According to PBEsol, BST50 [Fm-3m, cubic] (+1.2% biaxial strain in the (001) plane) (remark: doubtful) has a hole effective mass mh* harmonically averaged over directions of 1.142 m_0.

At the PBEsol level, ordered AlAs0.5Sb0.5 [R3m, rhombohedral] shows a hole effective mass mh* harmonically averaged over directions of 0.188 m_0, an isotropic shear modulus μ (Hill approximation) of 32.90 GPa, an aggregate Young's modulus Y (VRH) of 83.62 GPa, an elastic tensor component C11 of 109.6 GPa and an elastic tensor component C12 of 37.91 GPa.

At the PBE level, CdZn4Se5 [I-4m2] (+1.5% shear strain between [110] and [001]) shows a hole effective mass mh* harmonically averaged over directions of 0.207 m_0, a strain energy of 0.564 meV atom⁻¹ and a tangential stress of 0.481 GPa.

According to PW91, GeSi2O6 [C222, orthorhombic] (+3% biaxial strain in the (001) plane) (remark: doubtful) has a hole effective mass mh* harmonically averaged over directions of 2.826 m_0.

According to GFN1-xTB (tight binding), ordered W0.5Mo0.5Se2 [C2/m, monoclinic] (-4.5% uniaxial strain along [010], other dimensions held) has a hole effective mass mh* harmonically averaged over directions of 0.586 m_0, a strain energy of 21.43 meV atom⁻¹ and a uniaxial stress σ (positive in tension) of -8.476 GPa.

At the r²SCAN level, Li2Cu2SeTe [P4mm, tetragonal] (remark: doubtful) shows a hole effective mass mh* harmonically averaged over directions of 0.380 m_0.

At the PBE level, a 2D form of ordered WS1.5Se0.5 (+1% biaxial strain in its plane) (remark: doubtful) shows a hole effective mass mh* harmonically averaged over directions of 2.310 m_0.

At the PBE level, scandium tantalate [Pmn21, orthorhombic] (remark: doubtful) shows a hole effective mass mh* harmonically averaged over directions of 3.753 m_0.

According to PBEsol, HfGe2SiO8 [Pm, monoclinic] (on the lattice of HfTi2SiO8) has a hole effective mass mh* harmonically averaged over directions of 1.585 m_0.

At the GLLB-SC level, Sn2Ge2SeTe3 [Cm, monoclinic] shows a hole effective mass mh* harmonically averaged over directions of 0.283 m_0.

According to LDA, ordered W0.25Mo0.75Te2 [Pmm2, orthorhombic] (+1.6% biaxial strain in the (010) plane, other dimensions held) has a hole effective mass mh* harmonically averaged over directions of 1.268 m_0.

According to PBEsol, Pb2HfTiO6 [P4mm] has a hole effective mass mh* harmonically averaged over directions of 0.466 m_0 and an E − E(P4/mmm) of -18.29 meV atom⁻¹.

At the r²SCAN level, ordered InP0.8As0.2 [I-4m2, tetragonal] (+1.5% biaxial strain in the (001) plane, other dimensions held) shows a hole effective mass mh* harmonically averaged over directions of 0.122 m_0, a strain energy of 5.088 meV atom⁻¹ and an average in-plane stress (tensile positive) of 2.055 GPa.

At the LDA level, ordered InSe0.5S0.5 [R3m, rhombohedral] (remark: doubtful: the gap is so narrow that the bands may be inverted) shows a hole effective mass mh* harmonically averaged over directions of 0.106 m_0.

According to LDA, Pb3SnTi2O9 [Cm, monoclinic] has a hole effective mass mh* harmonically averaged over directions of 0.583 m_0.

At the PBEsol level, ScInAlN3 [Imm2, orthorhombic] (+2.4% uniaxial strain along [001], other dimensions held) shows a hole effective mass mh* harmonically averaged over directions of 0.499 m_0, a strain energy of 7.151 meV atom⁻¹ and a uniaxial stress σ (positive in tension) of 9.251 GPa.

At the LDA+U level, Cs2CuSbF6 [P4/mmm, tetragonal] shows a hole effective mass mh* harmonically averaged over directions of 1.553 m_0.

At the rSCAN level, KMgSb [P4/nmm, tetragonal] (-1.5% biaxial strain in the (001) plane) (remark: doubtful) shows a hole effective mass mh* harmonically averaged over directions of 0.538 m_0.

According to r2SCAN+D3(BJ), Al2Ge4O11 [P-1, triclinic] (-1% uniaxial strain along [010]) has a hole effective mass mh* harmonically averaged over directions of 3.212 m_0, a strain energy of 0.493 meV atom⁻¹ and a uniaxial stress σ (positive in tension) of -1.020 GPa.

According to WC, NbS2Cl2 [C2/m, monoclinic] (-1.2% uniaxial strain along [001]) (remark: doubtful) has a hole effective mass mh* harmonically averaged over directions of 2.101 m_0.

At the PBE level, Cs2HgTe2 [Pbam, orthorhombic] (remark: doubtful) shows a hole effective mass mh* harmonically averaged over directions of 1.835 m_0.

According to PBE+D3(BJ), In3BN4 [Cmc21, orthorhombic] (remark: doubtful: the gap is so narrow that the bands may be inverted) has a hole effective mass mh* harmonically averaged over directions of 1.189 m_0.

According to r2SCAN+D3(BJ), InB3N4 [Imm2] (remark: doubtful: the gap is so narrow that the bands may be inverted) has a hole effective mass mh* harmonically averaged over directions of 0.551 m_0.

At the r²SCAN level, Cs3Cl2Br [P-6m2, hexagonal] (remark: doubtful) shows a hole effective mass mh* harmonically averaged over directions of 4.485 m_0.